Within one-shot HSE06 on r²SCAN+rVV10 orbitals and geometries, a free-standing (011) film of 5 cation layers cut from monoclinic (P21/c) HfO2 (bare) (remark: not checked against measurements) is found to have an E_surf (mean of both faces) of 1.76 J/m^2 and an energy measured from that of the bulk P21/c monoclinic structure of 820.7 meV per cation. free-standing wz-GaN(11-20) (bulk space group P6_3mc, thickness of 10 cation layers) (with 1 adsorbed H2O per face in a 29 Å² surface unit cell) was studied in LDA on r²SCAN+rVV10 geometries (remark: the same calculation in r2SCAN+rVV10 missed its lab check), where its E_surf (mean of both faces, relative to the crystal and free H2O at 0 K) equals 0.72 J/m^2 and its adsorption energy per H2O relative to the bare film (negative if favorable) equals -2.354 eV. Within rev-vdW-DF2, ZrSi2 (010) (space group #63) (outer planes as cut: Zr/Si/Si/Zr at depths of 0.0/0.8/2.3/3.1 Å, axes: 3.7 × 14.8 × 3.7 Å) (remark: not checked against measurements) is found to have an E_surf (at mid-range chemical potentials) of 2.35 J/m^2, an E_surf (Si-poor limit) of 2.28 J/m^2 and an E_surf (Si-rich limit) of 2.41 J/m^2. a free-standing (001) film of 6 cation layers cut from monoclinic (P21/c) ZrO2 (with 2 H2O taken up on each face per 27 Å² cell) was studied in r²SCAN on r²SCAN+rVV10 geometries (remark: the same calculation in r2SCAN+rVV10 missed its lab check), where its E_surf (mean of both faces, relative to the crystal and free H2O at 0 K) equals -0.09 J/m^2 and its adsorption energy per H2O relative to the bare film (negative if favorable) equals -1.401 eV. The (0001) surface of WAl5 (space group P6322) (outer planes as cut: Al2W/Al3/Al2W/Al3 at depths of 0.0/2.2/4.4/6.6 Å) was studied in optB88-vdW//rev-vdW-DF2 (remark: not checked against measurements), where its E_surf (at mid-range chemical potentials) equals 2.00 J/m^2. The (211) surface of Ir (space group Fm-3m) was studied in r²SCAN+rVV10//rev-vdW-DF2 (remark: not checked against measurements), where its E_surf equals 3.47 J/m^2. Within LDA on rescaled PBEsol geometries, the (4 3 -1) face of Mo (space group #229) (miscut from (110), without reconstruction) (remark: not checked against measurements) is found to have an E_surf of 3.43 J/m^2. Within LDA on r²SCAN+rVV10 geometries, a free-standing (010) film of 8 cation layers cut from polar orthorhombic (Pca21) Hf0.5Zr0.5O2 (polar axis c, Hf and Zr in alternate planes, in-plane lattice relaxed, with areas as cut, bare) (remark: not checked against measurements) is found to have an E_surf (mean of both faces) of 2.02 J/m^2, an energy measured from that of the bulk P21/c monoclinic structure of 462.7 meV per cation, an energy of the uncleaved crystal above the bulk monoclinic phase (space group P21/c) of 43.3 meV per cation and a magnitude of the vacuum-level offset between the two faces of 0.00 eV. Mo5Si3 (101) (space group #140) (outer planes as cut: Mo/MoSi/Mo/Si at depths of 0.0/0.1/0.2/0.5 Å, axes: 9.7 × 9.7 × 4.9 Å) was studied in r²SCAN+rVV10//rev-vdW-DF2 (remark: not checked against measurements), where its E_surf (at mid-range chemical potentials) equals 3.32 J/m^2. The (100) surface of ScSi (space group Cmcm) (axes: 4.0 × 9.9 × 3.7 Å) was studied in r²SCAN+rVV10//rev-vdW-DF2 (remark: not checked against measurements), where its E_surf equals 2.10 J/m^2. a self-standing TiO2(001) film of 6 cationic layers derived from the bulk brookite structure (indexing cell 9.2 Å × 5.4 Å × 5.1 Å, HCl uptake of 2 per 50 Å² per side) was studied in one-shot HSE06 on r²SCAN+rVV10 orbitals and geometries (remark: not checked against measurements), where its E_surf (mean of both faces, relative to the crystal and free HCl at 0 K) equals 0.33 J/m^2 and its adsorption energy per HCl relative to the bare film (negative if favorable) equals -0.962 eV. The (100) surface of PtSi (space group Pnma) (outer planes as cut: Si/Pt2/Si/Si at depths of 0.0/1.0/2.0/2.8 Å, axes: 5.7 × 3.6 × 6.0 Å) was studied in rev-vdW-DF2 (remark: not checked against measurements), where its E_surf equals 1.66 J/m^2. a substrate-free cubic CeO2 film (Fm-3m fluorite phase, (110) orientation, 8 cation layers) (exchange of one O for 2 F on both faces, 1 per face per 42 Å² cell) was studied in LDA on r²SCAN+rVV10 geometries (remark: not checked against measurements), where its E_surf (mean of both faces, relative to the crystal and free HF and H2O at 0 K) equals 0.49 J/m^2, its energy relative to the bulk cubic (fluorite, Fm-3m) phase and free HF and H2O at 0 K equals 161.0 meV per cation, its reaction energy relative to the bare film per O replaced by 2 F, consuming HF and releasing H2O (negative if favorable) equals -2.198 eV and its magnitude of the vacuum-level offset between the two faces equals 0.00 eV. Within r²SCAN+rVV10 on rescaled PBEsol geometries, the (7 7 -2) surface of W (space group Im-3m) (unreconstructed, vicinal to (110)) (remark: not checked against measurements) is found to have an E_surf of 4.14 J/m^2. TiSi2 (113) (space group #70) (outer planes as cut: Ti/Si/Si/Si at depths of 0.0/0.2/0.8/1.0 Å, axes: 4.8 × 8.3 × 8.5 Å) was studied in rev-vdW-DF2 (remark: not checked against measurements), where its E_surf equals 2.48 J/m^2. Within LDA on r²SCAN+rVV10 geometries, a freestanding (11-20)-oriented α-Al2O3 (corundum structure, R-3c) film 10 cation layers thick (hkl relative to a 4.8 Å × 4.8 Å × 13.0 Å cell, unpassivated) (remark: not checked against measurements) is found to have an E_surf (mean of both faces) of 2.40 J/m^2, an energy relative to the bulk α (corundum, R-3c) phase of 266.3 meV per cation and a magnitude of the vacuum-level offset between the two faces of 0.00 eV. Within optB88-vdW//rev-vdW-DF2, Ni2Si (102) (space group #62) (outer planes as cut: Ni/Ni/Ni2/Ni2 at depths of 0.0/0.5/0.9/1.2 Å, axes: 5.0 × 3.7 × 7.0 Å) (remark: not checked against measurements) is found to have an E_surf (at mid-range chemical potentials) of 2.90 J/m^2. Within rev-vdW-DF2, Pd2Si (20-21) (space group #189) (outer planes as cut: Pd/Pd/Si/Pd at depths of 0.0/0.6/0.7/1.0 Å) (remark: not checked against measurements) is found to have an E_surf (at mid-range chemical potentials) of 1.68 J/m^2, an E_surf (Si-poor limit) of 1.64 J/m^2 and an E_surf (Si-rich limit) of 1.73 J/m^2. Al3Sc (110) (space group #221) (outer planes as cut: AlSc/Al2/AlSc/Al2 at depths of 0.0/1.4/2.9/4.3 Å) was studied in RPBE//rev-vdW-DF2 (remark: not checked against measurements), where its E_surf (at mid-range chemical potentials) equals 1.42 J/m^2. an unsupported ultrathin film of rutile-phase GeO2 (P42/mnm) consisting of 4 cation planes parallel to (110) (2×1 supercell, 1 NH3 adsorbed on each surface per 36 Å² cell) was studied in r²SCAN+rVV10 (remark: not checked against measurements), where its E_surf (mean of both faces, relative to the crystal and free NH3 at 0 K) equals 0.64 J/m^2, its ΔE vs. bulk rutile (P42/mnm) + free NH3 at 0 K equals 177.6 meV per cation and its adsorption energy per NH3 relative to the bare film (negative if favorable) equals -1.759 eV. a free-standing (0001) film of 4 cation layers cut from hexagonal (P-3m1) La2O3 (indices referred to a 3.9 × 3.9 × 6.1 Å cell, in-plane lattice parameters optimized, as-cut areas used, clean surfaces) was studied in HSE06 on r²SCAN+rVV10 geometries (remark: not checked against measurements), where its E_surf (mean of both faces) equals 0.65 J/m^2, its energy relative to the bulk hexagonal (P-3m1) phase equals 269.5 meV per cation and its magnitude of the vacuum-level offset between the two faces equals 0.01 eV. Within one-shot HSE06 on r²SCAN+rVV10 orbitals and geometries, an unsupported ultrathin film of rutile-phase SnO2 (P42/mnm) consisting of 10 cation planes parallel to (100) (before adsorption) (remark: not checked against measurements) is found to have an E_surf (mean of both faces) of 1.34 J/m^2 and an energy difference ΔE relative to the bulk tetragonal rutile (P42/mnm) phase of 254.7 meV per cation. Within r²SCAN on r²SCAN+rVV10 geometries, free-standing wz-AlN(0001) (bulk space group P6_3mc, thickness of 2 cation layers) (2×2 supercell, 3 F⁻ adsorbed on the positive surface and as many H⁺ on the negative surface per 33 Å² cell) (remark: not checked against measurements) is found to have an E_surf (mean of both faces, relative to the crystal and free HF at 0 K) of -0.15 J/m^2 and a relative energy (bulk P63mc wurtzite plus free HF at 0 K set to zero) of -77.9 meV per cation.